compound & system & method & remark & O K-edge XANES peak height (absolute cross section, peak 1 of 2) [Mb] & oxygen K-edge photoabsorption cross section at peak 2 of 2 [Mb] \\
\hline
amorphous form of InGaZnO4 & O atom (of a hydroxyl; neighbours Ga at 1.88 Å (which has 4 O), Zn at 2.09 Å (5 O), Zn at 2.25 Å (5 O); H at 0.974 Å; 0.97 Å from the defect) at interstitial H (charge +1; as a hydroxyl; nearest metals Ga at 2.4 Å, Zn at 2.5 Å, Zn at 2.7 Å, Zn at 2.8 Å and Ga at 3.0 Å), 1 eV broadening applied, energy calibrant: measured ZnO peak & r2SCAN with half a core hole & not checked against measurements; a learned potential made the glass & 1.68 & 0.51 \\